monoclinic O6 Sr2 Ti1 Zr1 [#12] was studied in MACE-MPA-0+D3(BJ) (machine-learned potential), where its lowest zone-center optical phonon frequency (negative if imaginary) equals 69.26 cm⁻¹.

Within HSE06, monoclinic Br4 I2 Rb2 Te1 [#12] (on the lattice of K2TeBr4I2) is found to have a theoretical E_gap of 2.15 eV.

hexagonal Ge1 Li1 Sb1 [#186] was studied in PBEsol (remark: without LO-TO splitting), where its highest phonon wavenumber at q = 0 (without LO–TO splitting) equals 297 cm⁻¹.

Within SevenNet-l3i5 (machine-learned potential), tetragonal Rh3 Sn1 [#139] (-3% biaxial strain in the (100) plane, other dimensions held) is found to have a lowest zone-center optical phonon frequency (negative if imaginary) of 121.9 cm⁻¹.

monoclinic Cl3 H3 S3 Ti1 Zr2 [#8] was studied in LDA, where its heat of formation equals -1.49 eV per atom.

Within PBEsol, Mg2Ir3Sb [P-3m1] is found to have a single-crystal elastic constant C44 of 50.42 GPa, a direction-averaged ω_p of 3.280 eV, an ω_p (basal plane) of 3.076 eV, an ω_p ∥ c of 3.653 eV, a mean ρ_0 × λ over crystal directions of 25.49 10⁻¹⁶ Ω m² and a ρ_0λ within the basal plane of 27.41 10⁻¹⁶ Ω m².

Within HISS, rhombohedral B1 Hf1 S1 Ti1 [#160] is found to have a DOS near E_F (about ±0.2 eV) of 0.325 states/eV per atom and a mean Fermi speed of 5.160 10⁵ m/s.

Within r²SCAN, rhombohedral Ge4 Hf1 N8 Si1 [#160] (remark: without LO-TO splitting) is found to have a highest phonon wavenumber at q = 0 (without LO–TO splitting) of 886 cm⁻¹.

Within PET-MAD-S 1.6 (machine-learned potential), cubic Mg4 S3 Te1 [#215] is found to have a G_H of 19.69 GPa, a VRH Young's modulus of 52.36 GPa, a highest phonon frequency at q = 0 for the cell used in the calculation of 343.4 cm⁻¹, an energy of mixing ΔE_mix (reference states: MgTe and MgS, both in space group F-43m) of 43.96 meV/atom, a VRH Poisson's ratio of 0.330 and a polycrystalline longitudinal sound velocity of 5.409 km s⁻¹.

Within MS-PBEl, YScIn2N4 [R3m] is found to have a hole effective mass m_h* harmonically averaged over directions of 0.419 m0.

Within SCAN0, rock-salt CdS (+2% biaxial strain in the (111) plane) is found to have a theoretical E_gap of 2.10 eV. As measured, unstrained CdS (wurtzite, P63mc) has a band gap of 2.42 eV (at Γ).

monoclinic Ca3 O8 Ta2 [#12] was studied in TASK, where its hole effective mass m_h* harmonically averaged over directions equals 2.820 m0.

tetragonal Au2 Zn1 [#139] was studied in PBEsol, where its lowest zone-center optical phonon frequency (negative if imaginary) equals 70.03 cm⁻¹.

Within r²SCAN, HfCu2 [P6/mmm] is found to have a heat of formation of -0.14 eV per atom.

Within GLLB-SC, SrCa2As2 [P-3m1] is found to have a theoretical E_gap of 3.19 eV.

Within r²SCAN, tetragonal Ce1 Mn1 Si1 [#129] is found to have an atomic volume of 18.5 Å³/atom.